{"formula": "clean GaAs(001)-β2(2×4)", "case": "reaction In(CH3)3(g) → In(CH3)2* + CH3* (dissociative adsorption; In(CH3)2 goes to the As atom and CH3 to the Ga atom) at a threefold atom at the trench's edge and the dimer atom that it bears (bare Ga and bare As), 2.55 nm² cell", "xc": "r2SCAN+rVV10", "remark": "this method missed its lab check on barriers; no saddle was found; the barrier from the intact adsorbed state is unknown", "activation barrier (from the start of the path) [eV]": 0.00}
{"formula": "gaseous Ru(allyl)I", "case": "name: (allyl)iodoruthenium", "xc": "ωB97X-D3(BJ)", "zero-point energy [eV]": 1.945}
{"formula": "Sc5Rh2In4", "sg": "Pbam", "case": "r2SCAN structure, axes c < a < b", "xc": "r2SCAN + Boltzmann transport with a constant relaxation time", "remark": "this method missed its lab check on Hall coefficients for a constant mean free path; a component's sign depends on the scattering that is assumed; so anisotropic that a polycrystal's value can lie far from the mean", "ordinary weak-field Hall coefficient at 295 K (negative if electron-like) (field along a) [×10⁻¹⁰ m³/C]": -0.283, "ordinary weak-field Hall coefficient at 295 K (negative if electron-like) (field along b) [×10⁻¹⁰ m³/C]": -0.647, "ordinary weak-field Hall coefficient at 295 K (negative if electron-like) (field along c) [×10⁻¹⁰ m³/C]": -5.28, "ordinary weak-field Hall coefficient at 295 K (negative if electron-like) (averaged over directions) [×10⁻¹⁰ m³/C]": -2.07}
{"formula": "amorphous-phase Ga2O3", "case": "O atom (bonded to 3 Ga; 3.08 Å from the defect) at an O vacancy holding one H (charge -1; as H on metal; the missing O was bonded to 3 Ga; nearest metals Ga at 1.6 Å, Ga at 1.6 Å, Ga at 2.1 Å, Ga at 3.3 Å and Ga at 3.4 Å)", "xc": "r2SCAN", "remark": "such values missed their lab check; a learned potential made the glass; metals trap two of the electrons, and in HSE06 such forms are almost never as stable as charge +1; the sign means little, as η is near 1", "quadrupole coupling C_Q of ¹⁷O [MHz]": -3.36, "field-gradient asymmetry η": 0.90}
{"formula": "gas-phase reaction As(vinyl)3 → AsH(vinyl)2 + C2H2", "xc": "ωB97M-V//PBE0-D3(BJ)", "remark": "not checked against measurements", "reaction enthalpy at 298 K [kJ/mol]": 158.6, "Gibbs energy of reaction at 298 K and 1 bar [kJ/mol]": 115, "Gibbs energy of reaction at 500 K and 1 bar [kJ/mol]": 84, "Gibbs energy of reaction at 700 K and 1 bar [kJ/mol]": 52}
{"formula": "C", "sg": "Fd-3m", "case": "Si on C's site, neutral", "xc": "r2SCAN", "displacement of Si from the lattice site [Å]": 0.00}
{"formula": "α-cristobalite SiO2(101) with single silanols (one OH per surface Si) at 4.9 per nm²", "case": "reaction O-SiMe2(NMe2)* + H2O2 → O-SiMe(NMe2)(OMe)* + H2O (oxidant's insertion; following O-H* + SiMe2(NMe2)2 → O-SiMe2(NMe2)* + HNMe2; the grafted Si is bonded to one O of the surface), 1.63 nm² cell", "xc": "transition-state theory on HSE06-D3(BJ)//r2SCAN+rVV10", "remark": "not checked against measurements; a structure isn't fully relaxed", "log10 of the rate of crossing the barrier in s⁻¹ (from the gas at 1 Torr, per free site, 100 °C)": -21.9, "log10 of the rate of crossing the barrier in s⁻¹ (from the gas at 1 Torr, per free site, 200 °C)": -16.9, "log10 of the rate of crossing the barrier in s⁻¹ (from the gas at 1 Torr, per free site, 300 °C)": -13.6, "log10 of the rate of crossing the barrier in s⁻¹ (from the gas at 1 Torr, per free site, 400 °C)": -11.3, "log10 of the rate constant of crossing the barrier in s⁻¹ (from the adsorbed state, 100 °C)": -18.6, "log10 of the rate constant of crossing the barrier in s⁻¹ (from the adsorbed state, 200 °C)": -12.0}
{"formula": "Si(100)-(2×1), with one Cl on each dimer atom", "case": "reaction BuSH → SBu* + H* (by S-H scission, opening one of the surface's Si-Si bonds; BuSH = butanethiol), 1.18 nm² cell", "xc": "rev-vdW-DF2//r2SCAN+rVV10", "remark": "not checked against measurements", "reaction energy (from the separated reactants to the adsorbed products) [eV]": 0.05}
{"formula": "amorphous phase of InGaZnO4 (270 K/ps quench)", "case": "H atom (neighbours Ga at 1.65 Å (which has 3 O), In at 2.05 Å (5 O); nearest O at 2.69 and 2.79 Å) at an O vacancy holding two H (charge +2; as one H on metal and a hydroxyl; the missing O was bonded to 1 In, 1 Ga and 2 Zn; nearest metals Ga at 1.8 Å, In at 2.1 Å, Zn at 2.4 Å, Zn at 2.5 Å and In at 3.5 Å)", "xc": "HSE06 on r2SCAN geometries", "remark": "such values missed their lab check, which had only other elements; a learned potential made the glass", "quadrupole coupling C_Q of ²H [MHz]": 0.076, "field-gradient asymmetry η": 0.12}
{"formula": "aqueous [Cd(NH2OH)2(H2O)5]²⁺", "case": "distorted pentagonal bipyramidal, singlet, ligand bound by 1 O on N and 1 amine N, protonated at O on N and amine N; ligand, in any protonation state: hydroxylamine", "xc": "ωB97M-V/SMD//B3LYP-D4 with no outer waters", "intrinsic atomic orbital charge on Cd [e]": 1.57, "mean intrinsic atomic orbital charge per NH2OH ligand [e]": 0.09, "mean intrinsic atomic orbital charge per water ligand [e]": 0.05, "intrinsic atomic orbital charge on the most positive H [e]": 0.433}
{"formula": "CCHCHCCHO* dissociation to CHCCHCHC* + O* at the (211) surface of rhodium", "xc": "optB88-vdW//rev-vdW-DF2", "remark": "the same calculation in rev-vdW-DF2 missed its lab check", "activation barrier from the adsorbed reactant [eV]": 0.91}
{"formula": "CH2N* -> HCN* + H* on RhSi(011) with the MnP structure, Si-terminated, in the b < a < c setting", "xc": "harmonic transition-state theory on optB88-vdW//rev-vdW-DF2", "remark": "the same calculation in rev-vdW-DF2 missed its lab check on barriers", "log10 of the forward rate constant in s⁻¹ (200 °C)": 2.6, "log10 of the forward rate constant in s⁻¹ (300 °C)": 4.2, "log10 of the forward rate constant in s⁻¹ (400 °C)": 5.4, "log10 of the backward rate constant in s⁻¹ (300 °C, per site at unit coverages)": 7.6}
{"formula": "corundum (alumina)", "case": "F diffusing interstitially, path: the lowest for long-range travel within one plane, charge +1", "xc": "HSE06", "remark": "a rival form or path lies close; not checked against measurements", "lowest principal value of the saddle's elastic dipole less the ground state's orientation average (positive if it expands the crystal) [eV]": -7.8, "middle principal value of the saddle's elastic dipole less the ground state's orientation average (positive if it expands the crystal) [eV]": -5.2, "highest principal value of the saddle's elastic dipole less the ground state's orientation average (positive if it expands the crystal) [eV]": 6.6}
{"formula": "aqueous Si-N acid hydrolysis of Si(NH2)3-NH2 (SiN cluster model) with H3O⁺", "case": "3 further explicit waters, etchant at 1 mol/L, an alternative to the lowest path found, associative path", "xc": "PBE0-D3(BJ)/SMD//B3LYP-D4", "remark": "this method missed its lab check; ωB97M-V's Si-N barriers are far below those from measured etch rates", "Gibbs energy barrier at 25 °C (largest rise from the reactants or any minimum reached first) [kJ/mol]": 39.9}
{"formula": "gas-phase reaction Mo(O)HBr3 → MoOBr2 + HBr", "xc": "PBE0-D3(BJ)", "remark": "not checked against measurements", "reaction enthalpy at 298 K [kJ/mol]": 68.8, "reaction entropy at 298 K and 1 bar [J/(mol K)]": 160}
{"formula": "gaseous SiFI⁻", "case": "doublet, anion of: fluoroiodosilylene", "xc": "ωB97X-D3(BJ)", "Si-F distance [Å]": 1.672, "Si-I distance [Å]": 2.646, "F-Si-I angle [degrees]": 97}